Calculated properties

InAlP₂ in P-4m2, point defect Sn_Al by HSE06 → shortest Sn–P bond length, q = +1 2.51 Å, displacement of Sn from the lattice site in charge state +1 0.00 Å, shortest Sn–P bond length, q = 0 2.58 Å, displacement of Sn from the lattice site in charge state 0 0.14 Å, shortest Sn–P bond length, q = -1 2.66 Å, displacement of Sn from the lattice site in charge state -1 0.41 Å